We ran r2SCAN on F on C's site in C (Fd-3m) (charge +2, 1 unpaired electron) and found that its F off-site displacement Δr is 0.25 Å.